transition-state theory on PBEsol with r2SCAN+rVV10's prefactor gives an adsorbed Bi monomer at a type-B step (triangular microfacet) on Zn(0001) (remark: the same calculation in r2SCAN+rVV10 missed its lab check on barriers; the adatom is metastable, as it's lower once it enters or rearranges the surface; only a scale, as the barrier is under 3 kT) a rate per path of hopping on the terrace (25 °C) of 1.7e+11 s⁻¹, a rate per path of hopping on the terrace (100 °C) of 2.6e+11 s⁻¹, a rate per path of hopping on the terrace (250 °C) of 4.1e+11 s⁻¹ and a rate per path of hopping on the terrace (400 °C) of 5.2e+11 s⁻¹.